First-principles data

Within HSE06, Al2Os2Ru3FeMgSi7 in No. 2 is found to have a calculated energy band gap of 0.83 eV.